Calculated properties

Within RPA@r2SCAN, CuAgN2C2O2 [C2/m] (remark: doubtful: the cell and its end members may not have kept one structure) is found to have an AgNCO–CuNCO mixing energy (Cmcm endmembers as reference) of -3.018 meV/atom.